HSE06 hybrid DFT predicts that IrLi3O4 (space group Cmmm, no. 65) (remark: not the ground state) has a volume of 9.0 Å³ per atom.
MS2 predicts that AgPdSnZr (space group F-43m, no. 216) has a density of states within about 0.2 eV of the Fermi level of 0.363 states/eV per atom and a mean Fermi velocity of 6.413 10⁵ m/s.
PBEsol+D3 predicts that Rb2AuH5 (space group I4mm) (remark: without LO-TO splitting) has a highest zone-center phonon frequency of 2031 cm⁻¹.
SCAN+rVV10 predicts that RhSY (space group F-43m, no. 216) has a theoretical band gap of 0.00 eV.